First-principles data

formula  symmetry  system  method  remark  q$_{min}$ (lowest stable charge state) [e]
ZrO2  Pca21  C on Zr's site  DFT-HSE06  a further charge may be stable  -2
ordered inverse spinel dizinc stannate  P4$_{1}$22, #91  Ca$_{\mathrm{Sn}}$ center  DD-RSH-CAM  -  -2
cubic MgO (magnesium monoxide)  Fm$\bar{3}$m, #225  Se$_{\mathrm{O}}$ center  DFT-HSE06  a further charge may be stable  0.00
monoclinic ordered Sc$_{0.125}$Al$_{0.875}$N  Cm, #8  Ru$_{\mathrm{Al}}$ center, alloy with ordered site occupancy, 2a crystallographic site with 4 adjacent nitrogen atoms, 1.91 Å away on average  r2SCAN with HSE06 band edges  a charge may not be stable  -3
elemental silicon-I  -  Na$_{\mathrm{Si}}$ center  DFT-HSE06  a charge may not be stable  -2
wurtzite CdSe  P63mc  interstitial Ru  DD-RSH-CAM  a lower state may be missing; a further charge may be stable; this method missed its lab check  0.00
tungstenite (tungsten(IV) sulfide)  P6$_{3}$/mmc, #194  As$_{\mathrm{W}}$ center  DD-RSH-CAM  a charge may not be stable; a further charge may be stable; this method missed its lab check  -1
monoclinic B$_{4}$C (tetraboron carbide)  Cm, #8  F$_{\mathrm{C}}$ center, Wyckoff 2a site, 4-fold coordinated by B, mean neighbour distance 1.56 Å  r2SCAN with HSE06 band edges  a further charge may be stable  -1
cubic strontium titanium trioxide  -  Co$_{\mathrm{i}}$ center  DFT-HSE06  a lower state may be missing; a further charge may be stable; this method missed its lab check  0.00
ZnInGaO4  R3m  Rh on Ga's site  DFT-HSE06  -  -1
zinc-blende gallium(III) antimonide  -  C$_{\mathrm{Ga}}$ center  r2SCAN+rVV10 with HSE06 band edges  this method missed its lab check  -1
AlSb  F-43m  Cr on Al's site  DFT-HSE06  this method missed its lab check  -2
corundum (aluminum(III) oxide)  -  Ag$_{\mathrm{i}}$ center  DD-RSH-CAM  a lower state may be missing; the carriers may be the host's own; a further charge may be stable; this method missed its lab check  -1
α-trisilicon tetranitride  -  Re$_{\mathrm{Si}}$ center, Wyckoff 6c, CN = 4 (N), d$_{avg}$ = 1.74 Å  DFT-HSE06  a charge may not be stable; the carriers may be the host's own  -5
zinc-blende indium monophosphide  -  F$_{\mathrm{P}}$ center  DD-RSH-CAM  -  0.00
rutile tin(IV) oxide  P4$_{2}$/mnm, #136  Gd$_{\mathrm{Sn}}$ center  DFT-HSE06  a lower state may be missing; a further charge may be stable; not checked against measurements  -1
corundum-type gallium sesquioxide  -  Mo$_{\mathrm{i}}$ center  r2SCAN with HSE06 band edges  a lower state may be missing; a further charge may be stable  1
beta-moly disilicide  -  B$_{\mathrm{i}}$ center  DD-RSH-CAM  a lower state may be missing; this method missed its lab check  0.00
C-type yttrium sesquioxide  -  Ru$_{\mathrm{Y}}$ center, Wyckoff 8a site, 6-fold coordinated by O, mean neighbour distance 2.28 Å  DFT-HSE06  a charge may not be stable; the carriers may be the host's own; a further charge may be stable  -4
diamond-cubic germanium  Fd$\bar{3}$m, #227  Zn$_{\mathrm{i}}$ center  DFT-HSE06  a lower state may be missing; this method missed its lab check  0.00
zinc-blende carborundum  -  Ga$_{\mathrm{C}}$ center  r2SCAN with HSE06 band edges  this method missed its lab check  -1
rutile MgF2  P42/mnm  interstitial Cl  DD-RSH-CAM  a lower state may be missing; a further charge may be stable; this method missed its lab check  -1
3C-gallium monophosphide  -  Ge$_{\mathrm{P}}$ center  DFT-HSE06  not checked against measurements  -1
CuAu-ordered GaAlAs2  P-4m2  interstitial W, an ordered alloy  DD-RSH-CAM  a lower state may be missing; this method missed its lab check  0.00